First-principles data

With rev-vdW-DF2//r2SCAN+rVV10, we obtain for the ligand transfer F* + AlCl3 → Cl* + AlFCl2, which hands Cl to the added Al atom (originally bonded to 5 F) on α-AlF3(01-12) with one added AlF3 unit (1.92 nm² cell) (remark: r2SCAN+rVV10 missed its lab check on barriers; a higher saddle may lie on the way; a lower path may exist; a more strongly bound state lies off this path; the barrier may be largely the molecule's release from another site) an Ea,overall (largest rise from any state to a later one, incl. desorption) of 2.17 eV.
Calculations on the reaction O-H* + SiH2(NEt2)2 → O-SiH2(NEt2)* + HNEt2 (first ligand exchange) on chlorinated α-Al2O3(0001) with 5.1 terminal Cl/nm² and 5.1 bridging OH/nm² (1.37 nm² surface cell) with r2SCAN+rVV10 (remark: this method missed its lab check on barriers; the path ends above the lowest product, and the step's own rise may be far lower) yield an Ea,overall incl. desorption (largest energy increase from any state to a later one) of 2.42 eV.
With r2SCAN+rVV10 on rescaled rev-vdW-DF2 geometries, we obtain for N diffusion into the stepped Rh(211) surface (N coverage 1.4 × 10¹⁴ cm⁻², on-surface → subsurface (to 2.15 Å depth), lowest-energy site for each) (remark: the same calculation in rev-vdW-DF2 missed its lab check; the slab may have a lower magnetic state) an overall energy barrier without zero-point correction of 1.58 eV.
With HSE06-D3(BJ)//r2SCAN+rVV10, we obtain for the reaction O-TiCl3* + H2O → O-TiCl2(OH)* + HCl (co-reactant's ligand exchange; following O-H* + TiCl4 → O-TiCl3* + HCl; the grafted Ti is bonded to two O of the surface) on hydroxylated monoclinic HfO2(-111), with 2.3 terminal OH and 2.3 bridging OH per nm² (1.31 nm² supercell) (remark: r2SCAN+rVV10 missed its lab check on barriers; a higher saddle may lie on the way; the barrier may be largely the molecule's release from another site; the path ends above the lowest product, and the step's own rise may be far lower; the products lie above the transition state; the saddle covers only part of the step) an overall ΔE‡ including the desorption step (greatest rise from any state to any that follows it) of 1.77 eV.
Calculations on outward diffusion of N at the stepped Ru(10-15) surface (the most weakly bound atom of an adsorbed layer of 4.9 N atoms/nm² (5 per cell), with the others left on the surface, from its most stable site up to 2.15 Å deep to that on the surface) with rev-vdW-DF2 (remark: not checked against measurements; a lower route may have been missed) yield an overall energy barrier without zero-point correction of 0.42 eV, a ZPE correction to the activation energy of -0.03 eV and a pre-exponential factor k0 of the rate coefficient at 300 °C of 9.2e+12 s⁻¹.
Calculations on the reaction O-H* + O-Zr(NEtMe)3* → (O)2Zr(NEtMe)2* + HNEtMe (later ligand exchange; following O-H* + Zr(NEtMe)4 → O-Zr(NEtMe)3* + HNEtMe; the grafted Zr is bonded to one O and one OH of the surface) on a-InGaZnO4 surface, OH coverage 6.9 nm⁻² (1.16 nm² surface cell) with rev-vdW-DF2//r2SCAN+rVV10 (remark: r2SCAN+rVV10 missed its lab check on barriers; a higher saddle may lie on the way; may be largely strain; one patch of a glass that a learned potential made; other bonds change too; the forward barrier counts from a state in which a bond has already changed; the saddle covers only a later part of the step; the saddle may be that of another motion) yield an Ea,overall incl. desorption (largest energy increase from any state to a later one) of 0.88 eV.